With DFT-r2SCAN, we obtain for ZnBeSe$_{2}$ [Pna2$_{1}$] (remark: signs depend on the cell's orientation) a piezoelectric matrix element d$_{15}$ (strain-charge form) of 0.0 pC/N, a piezoelectric matrix element d$_{24}$ (strain-charge form) of -0.4 pC/N, a piezoelectric matrix element d$_{31}$ (strain-charge form) of -0.1 pC/N, a piezoelectric matrix element d$_{32}$ (strain-charge form) of -0.2 pC/N and a piezoelectric matrix element d$_{33}$ (strain-charge form) of 0.9 pC/N.
Calculations on ordered ZnSe$_{0.25}$S$_{0.75}$ [R3m] with DFT-r2SCAN (remark: signs depend on the cell's orientation) yield a piezoelectric matrix element d$_{15}$ (strain-charge form) of -1.1 pC/N, a piezoelectric matrix element d$_{22}$ (strain-charge form) of 0.7 pC/N, a piezoelectric matrix element d$_{31}$ (strain-charge form) of -0.5 pC/N and a piezoelectric matrix element d$_{33}$ (strain-charge form) of 1.2 pC/N.
Calculations on BaPtTeO$_{6}$ [P312] with DFT-r2SCAN (remark: signs depend on the cell's orientation) yield a piezoelectric matrix element d$_{14}$ (strain-charge form) of -4.8 pC/N and a piezoelectric matrix element d$_{22}$ (strain-charge form) of -3.7 pC/N.
Calculations on Ca4LaO(BO3)3 [Cm] with DFT-r2SCAN (remark: signs depend on the cell's orientation) yield a piezoelectric matrix element d$_{11}$ (strain-charge form) of 2.4 pC/N, a piezoelectric matrix element d$_{12}$ (strain-charge form) of 2.7 pC/N, a piezoelectric matrix element d$_{13}$ (strain-charge form) of -3.5 pC/N, a piezoelectric matrix element d$_{15}$ (strain-charge form) of 7.6 pC/N, a piezoelectric matrix element d$_{24}$ (strain-charge form) of 7.8 pC/N and a piezoelectric matrix element d$_{26}$ (strain-charge form) of 17.3 pC/N.
Calculations on La4MnOSe6 [P63mc] with r2SCAN and HSE06 (remark: signs depend on the cell's orientation) yield a piezoelectric matrix element d$_{15}$ (strain-charge form) of -17.4 pC/N, a piezoelectric matrix element d$_{31}$ (strain-charge form) of 1.1 pC/N and a piezoelectric matrix element d$_{33}$ (strain-charge form) of -5.7 pC/N.
Calculations on BaSrMgP$_{2}$ [Cmc2$_{1}$] with r2SCAN+rVV10 and r2SCAN (remark: signs depend on the cell's orientation) yield a piezoelectric matrix element d$_{15}$ (strain-charge form) of -1.9 pC/N, a piezoelectric matrix element d$_{24}$ (strain-charge form) of -19.6 pC/N, a piezoelectric matrix element d$_{31}$ (strain-charge form) of -0.5 pC/N, a piezoelectric matrix element d$_{32}$ (strain-charge form) of -8.1 pC/N and a piezoelectric matrix element d$_{33}$ (strain-charge form) of 6.2 pC/N.
Calculations on Ag$_{2}$ZnIn$_{2}$S$_{5}$ [Cm] with DFT-r2SCAN (remark: signs depend on the cell's orientation) yield a piezoelectric matrix element d$_{11}$ (strain-charge form) of 3.5 pC/N, a piezoelectric matrix element d$_{12}$ (strain-charge form) of -0.6 pC/N, a piezoelectric matrix element d$_{13}$ (strain-charge form) of -2.6 pC/N, a piezoelectric matrix element d$_{15}$ (strain-charge form) of -9.9 pC/N, a piezoelectric matrix element d$_{24}$ (strain-charge form) of 9.2 pC/N and a piezoelectric matrix element d$_{26}$ (strain-charge form) of 0.1 pC/N.
Calculations on BaGa$_{2}$SiS$_{6}$ [P1] with DFT-r2SCAN (remark: signs depend on the cell's orientation) yield a piezoelectric matrix element d$_{21}$ (strain-charge form) of 2.4 pC/N, a piezoelectric matrix element d$_{22}$ (strain-charge form) of -3.6 pC/N, a piezoelectric matrix element d$_{23}$ (strain-charge form) of -0.7 pC/N, a piezoelectric matrix element d$_{24}$ (strain-charge form) of -3.6 pC/N, a piezoelectric matrix element d$_{25}$ (strain-charge form) of -7.6 pC/N and a piezoelectric matrix element d$_{26}$ (strain-charge form) of -1.6 pC/N.
Calculations on laffittite (AgHgAsS$_{3}$) with DFT-r2SCAN (remark: signs depend on the cell's orientation) yield a piezoelectric matrix element d$_{31}$ (strain-charge form) of -7.7 pC/N, a piezoelectric matrix element d$_{32}$ (strain-charge form) of 9.6 pC/N, a piezoelectric matrix element d$_{33}$ (strain-charge form) of -3.6 pC/N and a piezoelectric matrix element d$_{35}$ (strain-charge form) of 32.4 pC/N.
Calculations on TaNbO5 [Cc] with DFT-r2SCAN (remark: signs depend on the cell's orientation) yield a piezoelectric matrix element d$_{31}$ (strain-charge form) of -17.8 pC/N, a piezoelectric matrix element d$_{32}$ (strain-charge form) of 14.4 pC/N, a piezoelectric matrix element d$_{33}$ (strain-charge form) of 32.9 pC/N and a piezoelectric matrix element d$_{35}$ (strain-charge form) of -55.6 pC/N.
With r2SCAN+rVV10 and r2SCAN, we obtain for Bi$_{3}$GaS$_{6}$ [Cmc2$_{1}$] (remark: signs depend on the cell's orientation) a piezoelectric matrix element d$_{15}$ (strain-charge form) of -78.9 pC/N, a piezoelectric matrix element d$_{24}$ (strain-charge form) of -46.0 pC/N, a piezoelectric matrix element d$_{31}$ (strain-charge form) of -18.4 pC/N, a piezoelectric matrix element d$_{32}$ (strain-charge form) of -17.7 pC/N and a piezoelectric matrix element d$_{33}$ (strain-charge form) of 23.2 pC/N.
Calculations on PtVO4 [I41md] with r2SCAN and HSE06 (remark: signs depend on the cell's orientation) yield a piezoelectric matrix element d$_{15}$ (strain-charge form) of 0.9 pC/N, a piezoelectric matrix element d$_{31}$ (strain-charge form) of -1.4 pC/N and a piezoelectric matrix element d$_{33}$ (strain-charge form) of 2.2 pC/N.
With r2SCAN+rVV10 and r2SCAN, we obtain for ordered W$_{0.25}$Mo$_{0.75}$S$_{2}$ [P$\bar{6}$m2] (remark: signs depend on the cell's orientation) a piezoelectric matrix element d$_{22}$ (strain-charge form) of 0.2 pC/N.
With DFT-r2SCAN, we obtain for Pr$_{3}$Sb$_{5}$O$_{12}$ [I$\bar{4}$3m] (remark: signs depend on the cell's orientation) a piezoelectric matrix element d$_{14}$ (strain-charge form) of 6.8 pC/N.
With DFT-r2SCAN, we obtain for RbZnPO$_{4}$ [P2$_{1}$] (remark: signs depend on the cell's orientation) a piezoelectric matrix element d$_{34}$ (strain-charge form) of -3.0 pC/N and a piezoelectric matrix element d$_{36}$ (strain-charge form) of -0.7 pC/N.
With DFT-r2SCAN, we obtain for SrCu$_{2}$GeSe$_{4}$ [Ama2] (remark: signs depend on the cell's orientation) a piezoelectric matrix element d$_{15}$ (strain-charge form) of 2.5 pC/N, a piezoelectric matrix element d$_{24}$ (strain-charge form) of -1.6 pC/N, a piezoelectric matrix element d$_{31}$ (strain-charge form) of 4.5 pC/N, a piezoelectric matrix element d$_{32}$ (strain-charge form) of -5.5 pC/N and a piezoelectric matrix element d$_{33}$ (strain-charge form) of -0.8 pC/N.